We ran r2SCAN+rVV10 on Sn₃BaS₄ (No. 160) and found that its density is 4.71 g/cm³, its energy above competing phases is 18 meV/atom and its cohesive energy is 4.13 eV/atom.
We ran r²SCAN on ordered Mg₁.₂₅Hg₀.₇₅F₃ (No. 162) and found that its density is 4.77 g/cm³ and its cohesive energy is 4.11 eV/atom.
We ran r2SCAN+rVV10 on Rb2RhCl6 (Fm-3m) and found that its density is 3.49 g/cm³, its energy above competing phases is -19 meV/atom, its cohesive energy is 3.24 eV/atom and its states at Fermi level is 0.73 per eV per atom.
We ran r²SCAN on GaInBa (No. 186) and found that its density is 5.85 g/cm³, its energy above competing phases is 75 meV/atom, its cohesive energy is 2.97 eV/atom and its states at Fermi level is 0.05 per eV per atom.
When Pt₂EuSb (No. 194) is calculated with r²SCAN, the density is 12.76 g/cm³, the energy above competing phases is 124 meV/atom, the cohesive energy is 4.84 eV/atom and the states at Fermi level is 1.12 per eV per atom.
When CoYN₂ (No. 123) is calculated with r²SCAN, the density is 6.34 g/cm³, the cohesive energy is 5.43 eV/atom and the states at Fermi level is 0.325 per eV per atom.
When BiCaLi (No. 62) is calculated with PBE, the density is 5.37 g/cm³ and the cohesive energy is 2.84 eV/atom.
We ran r²SCAN on Ca2Co3Ru3B4 (Imm2) and found that its density is 7.01 g/cm³, its cohesive energy is 5.40 eV/atom and its states at Fermi level is 0.55 per eV per atom.
We ran r2SCAN+rVV10 on PdAlF5 (Imma) (no spin) and found that its density is 3.59 g/cm³ and its cohesive energy is 4.54 eV/atom.
When Cs4CoS2I2 (Immm) is calculated with r2SCAN+rVV10, the density is 4.13 g/cm³, the energy above competing phases is 53 meV/atom and the cohesive energy is 3.25 eV/atom.
We ran r2SCAN+D4 on Si₂H₆O₂ (No. 1) and found that its density is 1.35 g/cm³ and its energy above competing phases is 136 meV/atom.
When TlCoCl3 (P63/mmc) is calculated with r2SCAN+U+rVV10, the density is 5.15 g/cm³ and the energy above competing phases is 18 meV/atom.
We ran PBEsol on VAg₃S₄ (No. 215) and found that its density is 4.14 g/cm³.
We ran PBE on AuRhMg₄ (No. 140) and found that its density is 5.55 g/cm³, its cohesive energy is 2.89 eV/atom and its states at Fermi level is 0.38 per eV per atom.
When BeLi₂Si (No. 194) is calculated with PBE, the density is 1.53 g/cm³, the cohesive energy is 3.08 eV/atom and the states at Fermi level is 0.10 per eV per atom.
When Ba2Ag2FeO2Se2 (I4/mmm) is calculated with r²SCAN, the density is 6.69 g/cm³, the energy above competing phases is 100 meV/atom and the cohesive energy is 4.36 eV/atom.